Calculated properties

Task: estimate the HSE result for SiB4O8 [C2].
Answer: calculated smallest direct gap 9.43 eV